Simulation summary

Ba₈Sr₈Ca₈Mo₇SeO₄₈ (F4̄3m) was studied in r²SCAN, where its density equals 5.29 g/cm³, its energy above competing phases equals 35 meV/atom and its cohesive energy equals 5.65 eV/atom.
LaRh2Ge2 (I4/mmm) was studied in r²SCAN, where its density equals 8.71 g/cm³, its energy above competing phases equals -48 meV/atom, its cohesive energy equals 5.48 eV/atom and its states at Fermi level equals 0.49 per eV per atom.
MnPdGe (P6̄2m) was studied in r²SCAN, where its density equals 8.42 g/cm³, its energy above competing phases equals -23 meV/atom, its cohesive energy equals 4.14 eV/atom and its states at Fermi level equals 0.41 per eV per atom.
Within r2SCAN+U, double perovskite La₂NiTiO₆ is found to have a density of 6.55 g/cm³ and an energy above competing phases of -28 meV/atom.
Ti8CO4 (P-4m2) was studied in r2SCAN+rVV10, where its density equals 5.13 g/cm³, its energy above competing phases equals 106 meV/atom, its cohesive energy equals 6.42 eV/atom and its states at Fermi level equals 0.71 per eV per atom.
Within r²SCAN, Ca2MoO5 (C2) is found to have a density of 3.54 g/cm³, an energy above competing phases of 71 meV/atom and a cohesive energy of 5.80 eV/atom.
Within r²SCAN, TcAl₂ (Cmcm) is found to have a density of 5.88 g/cm³, a cohesive energy of 5.00 eV/atom and a states at Fermi level of 0.115 per eV per atom.
BaCdS₂ (Pnma) was studied in r²SCAN, where its density equals 4.77 g/cm³, its energy above competing phases equals 17 meV/atom and its cohesive energy equals 3.87 eV/atom.
Ag4Hg3Sn2Se9 (P1) was studied in r²SCAN, where its density equals 6.55 g/cm³, its energy above competing phases equals 19 meV/atom and its cohesive energy equals 2.61 eV/atom.
Within r²SCAN, Sc5Zr4N10 (P-1) is found to have a density of 5.22 g/cm³, an energy above competing phases of 35 meV/atom, a cohesive energy of 6.78 eV/atom and a states at Fermi level of 0.13 per eV per atom.
Within r2SCAN+U, Lu16Cu15NiO48 (P-1) is found to have a density of 8.78 g/cm³ and an energy above competing phases of 71 meV/atom.
Within r²SCAN, Na₃Mg₂SbS₆ (C2/m) is found to have a density of 2.97 g/cm³, an energy above competing phases of -12 meV/atom and a cohesive energy of 3.44 eV/atom.
LaPdSi₃ (I4mm) was studied in r²SCAN, where its density equals 5.95 g/cm³, its energy above competing phases equals 5 meV/atom, its cohesive energy equals 5.13 eV/atom and its states at Fermi level equals 0.25 per eV per atom.
Within r²SCAN, Ta3SnC (Cmcm) is found to have a density of 13.93 g/cm³, an energy above competing phases of 128 meV/atom, a cohesive energy of 7.26 eV/atom and a states at Fermi level of 0.51 per eV per atom.
Within r²SCAN, Ca₂AlO₃Cl (P4/nmm) is found to have a density of 3.28 g/cm³, an energy above competing phases of 9 meV/atom and a cohesive energy of 5.70 eV/atom.
Within r2SCAN+rVV10, TiSi₂O₆ (C2) is found to have a density of 2.69 g/cm³, an energy above competing phases of 70 meV/atom and a cohesive energy of 6.61 eV/atom.